Simulation summary

Within r²SCAN, As4S in #63 is found to have a heat of formation of -0.03 eV atom⁻¹.
Hf2SnO6 in #60 was studied in an optimally tuned hybrid with spin-orbit coupling, where its calculated band gap equals 6.44 eV.
Within G0W0 with spin-orbit coupling, rhombohedral Ba2BiSbO6 is found to have a calculated band gap of 2.95 eV.
Within r2SCAN+U, Sr2MnTcO6 in #87 is found to have a magnetic moment per atom of 0.21 μB per atom.
K2Be5H12 in #8 was studied in HSE, where its calculated minimum direct band gap equals 3.93 eV.
Within r²SCAN, LaPt3Ag2 in P6/mmm is found to have a cell volume per atom of 19.4 Å3/atom.
Within r2SCAN+U, Fe2(AsO4)Cl in #88 is found to have a maximal altermagnetic spin-splitting energy of 0.57 eV, an average altermagnetic (AM) splitting of opposite-spin bands of 0.201 eV and an altermagnetic (AM) stabilisation energy ΔE = min(E_non-AM) − min(EAM) of 9.4 meV per magnetic atom.
Within r2SCAN+rVV10, Ba3InN in Pm-3m is found to have a maximum magnetic moment on an individual atom of 0.64 Bohr magnetons, a magnetization of 0.00 T and a Fermi-level spin polarization magnitude of 0.0 %.
Ti3ZnGa2Al4 in #65 was studied in r²SCAN, where its heat of formation equals -0.45 eV atom⁻¹.
Within r2SCAN+rVV10, BaSi3P2S4 in #4 is found to have a cell volume per atom of 22.2 Å3/atom.
CoFeO(PO4) in #15 was studied in a study of an altermagnet's splitting in HSE06 (with r2SCAN+rVV10's k-mesh correction), where its mean AM spin splitting at the HSE06 level equals 0.097 eV.
PdPtBr4 in #15 was studied in HSE06+D3, where its calculated minimum direct band gap equals 1.73 eV, its calculated band gap with SOC equals 1.58 eV, its volumetric mass density equals 6.94 g/cm^3 and its ΔE vs. competing phases equals -10 meV/atom.
Within r2SCAN+U, LiCrO2 in #12 is found to have a calculated band gap of 2.51 eV.
Ta2Ru6B in #225 was studied in r²SCAN, where its cell volume per atom equals 13.7 Å3/atom.
Cs2Cr2Cl5F in Cc was studied in r2SCAN+U+rVV10, where its volumetric mass density equals 3.60 g/cm^3.
BaMg2N2 in #139 was studied in r2SCAN+rVV10, where its calculated minimum direct band gap equals 2.10 eV.
λ-CoO2 was studied in r2SCAN+U, where its volumetric mass density equals 4.91 g/cm^3.
Within GGA-PBE, Ca2Eu2Sb2O in I4/mmm is found to have a cell volume per atom of 27.6 Å3/atom.
Within r2SCAN+U, SrNiTeO6 in P63 is found to have a volumetric mass density of 4.93 g/cm^3 and a ΔE vs. competing phases of 45 meV/atom.
Within derived from the RPA on formation and cohesion (on PBEsol's orbitals), SrPd in #63 is found to have an energy of formation of the compound per atom of strontium at the RPA level of -1.18 eV.
Within r²SCAN, Li4Ir3Au9 in #139 is found to have a magnetic moment per atom of 0.00 μB per atom.
Within r2SCAN+rVV10, AuAlS2 in #43 is found to have a magnetic moment per atom of 0.00 μB per atom.
Within r²SCAN, Mn2FePt in #71 is found to have a magnetic moment per atom of 0.00 μB per atom.
Within r²SCAN, BaGa2Se4 in #125 is found to have a calculated minimum direct band gap of 2.27 eV.